InGaZnO$_4$ in a low-density amorphous state at 5.53 g/cm³, In atom (with a share of the trapped electrons; neighbours O at 2.07, 2.22, 2.32, 2.58 and 2.60 Å; nearest metal Ga at 2.69 Å; 1.82 Å from the defect) at an O vacancy (charge 0; the missing O was bonded to 2 In and 1 Ga; nearest metals Ga at 1.2 Å, In at 1.8 Å, In at 2.6 Å, Ga at 3.3 Å and Zn at 3.6 Å) by HSE06 on r2SCAN geometries (remark: such values missed their lab check, which had only other elements; a learned potential made the glass) -> ¹¹⁵In nuclear quadrupole coupling constant (C_Q) -403 MHz, quadrupolar asymmetry 0.64